Calculated properties

With HSE06 ΔSCF on r²SCAN geometries, we obtain for a C–P defect pair (C_Si–P_Si) in beta-Si₃N₄ (charge -1, atom: P with 4 N at 1.54 to 1.69 Å, part of the defect) (remark: such values missed their lab check, which had only other elements) a P 2p XPS chemical shift vs. P on the Si site (q = +1) of -1.94 eV. Calculations on an In vacancy in zinc-blende InP (F4̄3m, #216) (charge -3, atom: P with 3 In at 2.53 Å, 2.2 Å from the defect) with HSE06 ΔSCF on r²SCAN geometries (remark: such values missed their lab check, which had only other elements; one k-point can split like atoms by about 0.3 eV) yield a P 2p BE shift vs. pristine crystal of -1.26 eV. Calculations on a P–S defect pair (P_Si–S_O) in α-quartz SiO₂ (charge -1, atom: P with 3 O at 1.65 to 1.68 Å, part of the defect) with r²SCAN ΔSCF (remark: such values missed their lab check, which had only other elements) yield a P 2p XPS chemical shift vs. P on the Si site (q = +1) of -5.41 eV, a P 2p initial-state CLS vs. P_Si (q = +1) of -4.98 eV and a final-state contribution to the P 2p core-level shift relative to P on the Si site in charge state +1 of -0.43 eV. With HSE06 ΔSCF on r²SCAN geometries, we obtain for an O–P defect pair (O_N–P_N) in wurtzite GaN (P6₃mc, #186) (charge +1, atom: P with 4 Ga at 2.20 to 2.21 Å, part of the defect) (remark: such values missed their lab check, which had only other elements) a P 2p XPS chemical shift vs. P on the Ga site (q = +2) of -5.79 eV. With r²SCAN ΔSCF, we obtain for a B–P defect pair (B_C–P_Si) in 4H-SiC (4H polytype, charge 0, on the C site with 4 Si at 1.89 Å and the Si site with 4 C at 1.88 to 1.89 Å, atom: P with 3 C at 1.84 Å and 1 B at 1.85 Å, part of the defect) (remark: such values missed their lab check, which had only other elements) a P 2p XPS chemical shift vs. P on the Si site (q = +1) of -1.26 eV, a P 2p initial-state CLS vs. P_Si (q = +1) of -1.22 eV and a final-state contribution to the P 2p core-level shift relative to P on the Si site in charge state +1 of -0.04 eV.